Computed values

compound & symmetry & system & method & remark & result \\
\hline
MoP (molybdenum phosphide) & P-6m2 & F bound to the P vacancy, F with 6 Mo and 1 P neighbors & r2SCAN+rVV10 on rescaled r2SCAN geometries & not checked against measurements & interstitial F–vacancy binding energy without zero-point correction (positive = attractive) 2.85 eV; vacancy trap binding energy for the fluorine interstitial (attraction positive, r2SCAN ZPVE included) 2.88 eV \\
MoC (molybdenum monocarbide) & P-6m2 & F bound to the Mo vacancy, F environment: 5 Mo + 4 C, off-lattice host C & RPBE on rescaled r2SCAN geometries & not checked against measurements & interstitial F–vacancy binding energy without zero-point correction (positive = attractive) 3.75 eV; vacancy trap binding energy for the fluorine interstitial (attraction positive, r2SCAN ZPVE included) 3.76 eV \\
TiB2 & P6/mmm & F trapped at a vacancy of Ti, F next to 1 B & PBEsol on rescaled r2SCAN geometries & not checked against measurements & interstitial F–vacancy binding energy without zero-point correction (positive = attractive) 3.18 eV; vacancy trap binding energy for the fluorine interstitial (attraction positive, r2SCAN ZPVE included) 3.21 eV \\
Hf & P63/mmc & F trapped at a vacancy, F next to 3 Hf & r²SCAN & not checked against measurements & interstitial F–vacancy binding energy without zero-point correction (positive = attractive) 0.74 eV; interstitial F–vacancy binding energy including zero-point energy (positive = attractive) 0.74 eV \\